Computed values

[hybrid DFT (HSE06)] Cs3Ga3As4O12 (P-43m): calculated minimum direct energy gap = 4.52 eV
[hybrid DFT (HSE06)] LiMnN2 (P63/mmc): calculated minimum direct energy gap = 1.13 eV
[hybrid DFT (HSE06)] Ag2InRhF8 (P-1): calculated minimum direct energy gap = 3.11 eV
[hybrid DFT (HSE06)] SrCaSi (Pnma): calculated minimum direct energy gap = 0.86 eV
[hybrid DFT (HSE06)] K2CdZnSb2 (Pmma): calculated minimum direct energy gap = 1.01 eV
[hybrid DFT (HSE06)] Be2P2S6 (C2/m): calculated minimum direct energy gap = 3.08 eV
[hybrid DFT (HSE06)] AcWN3 (R3c): calculated minimum direct energy gap = 1.94 eV, calculated energy gap including spin-orbit interaction = 1.73 eV
[hybrid DFT (HSE06)] LiBeScN2 (P3m1): calculated minimum direct energy gap = 3.88 eV